DFT results

Formula; System; Functional; Remark; Activation barrier from the adsorbed reactant [eV]; Reverse activation barrier from the separately adsorbed products [eV]; Energy of the transition state less that on the clean surface, both relative to the gas [eV]
CH₃OH* dissociation to CH₃O* + H* on O/Ru(101̄5) with 8.9 O atoms/nm²; 1.35 nm² cell; RPBE//rev-vdW-DF2; "the layer rearranges into a higher form than its reference, and a lower one may exist; the search may have missed a lower arrangement of the layer"; 1.43; 0.99; 0.89